Calculated properties

formula & symmetry & theory & remark & result \\
\hline
In2Al2SSe3 & Cm & rVV10 & - & direction-averaged hole mass mh (harmonic mean) 0.261 m_e; polycrystalline shear modulus in the Voigt-Reuss-Hill approximation 15.58 GPa; Young's modulus (Voigt–Reuss–Hill average) 39.73 GPa; maximum phonon frequency at Γ (simulation cell) 362.7 cm-1; Poisson's ratio (Hill) 0.275 \\
BaScAgS2Se & Cmcm, #63 & optB88-vdW & - & direction-averaged hole mass mh (harmonic mean) 0.542 m_e \\
Sr2CuAg3Te4 & C222, #21 & PBEsol & - & direction-averaged hole mass mh (harmonic mean) 0.410 m_e; maximum phonon frequency at Γ (simulation cell) 143.8 cm-1; energy of mixing ΔE_mix (reference states: SrAg2Te2 and SrCu2Te2, both in space group I4/mmm) 15.90 meV atom⁻¹ \\
AlSnTe3 & P-31m & LDA & - & direction-averaged hole mass mh (harmonic mean) 0.451 m_e; polycrystalline shear modulus in the Voigt-Reuss-Hill approximation 9.50 GPa; Young's modulus (Voigt–Reuss–Hill average) 25.60 GPa; single-crystal elastic constant C11 87.57 GPa; single-crystal elastic constant C12 29.15 GPa \\
Rb3Sc3Te4Se2 & C2/m, #12 & LDA & - & direction-averaged hole mass mh (harmonic mean) 0.310 m_e \\
half-Heusler TaIrGe & - & r²SCAN & - & direction-averaged hole mass mh (harmonic mean) 0.641 m_e; polycrystalline shear modulus in the Voigt-Reuss-Hill approximation 86.41 GPa; Young's modulus (Voigt–Reuss–Hill average) 228.9 GPa; single-crystal elastic constant C11 300.6 GPa; single-crystal elastic constant C12 175.7 GPa \\
InGa5BN7 & R3m, #160 & PBEsol & - & direction-averaged hole mass mh (harmonic mean) 0.535 m_e \\
BSi2P & I-42d & v2-sregTM & - & direction-averaged hole mass mh (harmonic mean) 0.298 m_e \\
AgZnVSO3 & P1, #1 & PBEsol & doubtful & direction-averaged hole mass mh (harmonic mean) 1.436 m_e; maximum phonon frequency at Γ (simulation cell) 853.8 cm-1 \\
Cd2Al2Se5 & P-3m1 & PBEsol+D3(BJ) & - & direction-averaged hole mass mh (harmonic mean) 0.625 m_e; polycrystalline shear modulus in the Voigt-Reuss-Hill approximation 19.70 GPa; Young's modulus (Voigt–Reuss–Hill average) 52.22 GPa; single-crystal elastic constant C11 88.73 GPa; single-crystal elastic constant C12 44.49 GPa \\
Mg2CdZnO4 & Amm2 & PBEsol & - & direction-averaged hole mass mh (harmonic mean) 0.848 m_e; polycrystalline shear modulus in the Voigt-Reuss-Hill approximation 33.99 GPa; Young's modulus (Voigt–Reuss–Hill average) 93.06 GPa; Poisson's ratio (Hill) 0.369; longitudinal acoustic velocity (polycrystalline average) 5.910 km s⁻¹ \\
KBaBi & F-43m, #216 & r²SCAN+D4 & doubtful & direction-averaged hole mass mh (harmonic mean) 1.109 m_e \\
Ba3RaPd2O6 & C2, #5 & r²SCAN & doubtful: the gap is so narrow that the bands may be inverted & direction-averaged hole mass mh (harmonic mean) 1.823 m_e \\
Lu2CrO6 & I-42m, #121 & r²SCAN & - & direction-averaged hole mass mh (harmonic mean) 2.195 m_e \\
HfSi3C4 & P-4m2, #115 & PBEsol & doubtful & direction-averaged hole mass mh (harmonic mean) 0.733 m_e \\
Cd2HgS2Se & P1, #1 & rVV10 & - & direction-averaged hole mass mh (harmonic mean) 0.798 m_e; polycrystalline shear modulus in the Voigt-Reuss-Hill approximation 17.31 GPa; Young's modulus (Voigt–Reuss–Hill average) 45.01 GPa; maximum phonon frequency at Γ (simulation cell) 302.4 cm-1; energy of mixing ΔE_mix (reference states: Hg3S2Se and Cd3S2Se, both in space group C2) 10.73 meV atom⁻¹; Poisson's ratio (Hill) 0.300 \\
Cs2Cd3Zr2S8 & P-1, #2 & PBEsol & - & direction-averaged hole mass mh (harmonic mean) 1.436 m_e; polycrystalline shear modulus in the Voigt-Reuss-Hill approximation 7.90 GPa; Young's modulus (Voigt–Reuss–Hill average) 20.56 GPa; Poisson's ratio (Hill) 0.301; longitudinal acoustic velocity (polycrystalline average) 2.609 km s⁻¹ \\
Zn2MnI6 & P-31m, #162 & r²SCAN+rVV10 & doubtful & direction-averaged hole mass mh (harmonic mean) 0.766 m_e \\
Na2ScBiS4 & P2/m, #10 & LDA & doubtful & direction-averaged hole mass mh (harmonic mean) 0.709 m_e \\
Ag2GaBSe4 & I-4, #82 & r²SCAN & doubtful & direction-averaged hole mass mh (harmonic mean) 0.713 m_e \\
K2Tl3InCl6 & C2 & PBEsol & doubtful & direction-averaged hole mass mh (harmonic mean) 0.892 m_e \\
LaLuSe3 & Pnma, #62 & r²SCAN+D3(BJ)-ATM & - & direction-averaged hole mass mh (harmonic mean) 0.414 m_e \\
Cs2SnCl4Br2 & C2/m, #12 & PBEsol & doubtful & direction-averaged hole mass mh (harmonic mean) 2.012 m_e \\
Sn5SiO12 & Cm, #8 & PBEsol & - & direction-averaged hole mass mh (harmonic mean) 4.439 m_e; maximum phonon frequency at Γ (simulation cell) 1040 cm-1 \\
Al5P4As & I-4m2 & PBEsol & - & direction-averaged hole mass mh (harmonic mean) 0.345 m_e; polycrystalline shear modulus in the Voigt-Reuss-Hill approximation 44.43 GPa; Young's modulus (Voigt–Reuss–Hill average) 113.3 GPa; single-crystal elastic constant C11 152.5 GPa; single-crystal elastic constant C12 35.80 GPa \\
RbCs2As & Fm-3m, #225 & LDA & doubtful: the gap is so narrow that the bands may be inverted & direction-averaged hole mass mh (harmonic mean) 0.754 m_e \\
SrPdH2 & R-3m, #166 & PBEsol & - & direction-averaged hole mass mh (harmonic mean) 0.296 m_e; polycrystalline shear modulus in the Voigt-Reuss-Hill approximation 11.92 GPa; Young's modulus (Voigt–Reuss–Hill average) 32.49 GPa; single-crystal elastic constant C11 64.68 GPa; single-crystal elastic constant C12 29.85 GPa \\
KLiTe & P-6m2 & r²SCAN & doubtful & direction-averaged hole mass mh (harmonic mean) 0.779 m_e \\
MgCd3Te3Se & R3m, #160 & HLE17 & - & direction-averaged hole mass mh (harmonic mean) 0.363 m_e \\
BaSr2Y4O9 & R3 & PBEsol & doubtful & direction-averaged hole mass mh (harmonic mean) 1.616 m_e \\
AsSBr & P2_1/m, #11 & vdW-DF3-opt1 & - & direction-averaged hole mass mh (harmonic mean) 1.146 m_e \\
Na4SrAs2 & R-3m, #166 & PBEsol & - & direction-averaged hole mass mh (harmonic mean) 0.557 m_e; polycrystalline shear modulus in the Voigt-Reuss-Hill approximation 17.21 GPa; Young's modulus (Voigt–Reuss–Hill average) 43.10 GPa; single-crystal elastic constant C11 58.45 GPa; single-crystal elastic constant C12 23.04 GPa \\